Q: What does LAK on r2SCAN geometries give for an O atom (bonded to 3 Ga; 2.89 Å from the defect) at an O vacancy (charge +2; the missing O was bonded to 3 Ga; nearest metals Ga at 2.1 Å, Ga at 2.4 Å, Ga at 2.5 Å, In at 3.2 Å and Ga at 3.3 Å) in amorphous In-Ga oxide (In:Ga = 1:2) (remark: such values missed their lab check; a learned potential made the glass)?
A: The ¹⁷O quadrupolar coupling constant C_Q is 5.72 MHz.

Task: estimate the HSE06 on r2SCAN geometries result for an O atom (bonded to 2 In, 1 Ga and 1 Zn; 3.46 Å from the defect) at an O vacancy holding one H (charge -1; as H on metal; the missing O was bonded to 1 In, 1 Ga and 1 Zn; nearest metals Ga at 1.5 Å, Zn at 1.7 Å, In at 2.3 Å, Zn at 3.0 Å and Zn at 3.3 Å) in low-density a-InGaZnO₄ (ρ = 5.24 g/cm³) (remark: such values missed their lab check; a learned potential made the glass; it may ionize in a larger cell; metals trap two of the electrons, and in HSE06 such forms are almost never as stable as charge +1; the sign means little, as η is near 1).
Answer: ¹⁷O quadrupolar coupling constant C_Q 2.43 MHz